{"compound": "C4H6FKN2O6S", "space_group": "No. 2", "method": "r2SCAN+rVV10 shifted to the HSE06 gap", "refractive index at 589 nm (at 38° from a)": 1.53, "refractive index at 589 nm (at 53° from a)": 1.65, "refractive index at 589 nm (at 16° from b)": 1.72}
{"compound": "SrPb3S4", "space_group": "No. 65", "method": "r2SCAN+rVV10 shifted to the HSE06 gap", "refractive index at 589 nm (along a)": 3.71, "refractive index at 589 nm (along b)": 3.68, "refractive index at 589 nm (along c)": 3.72}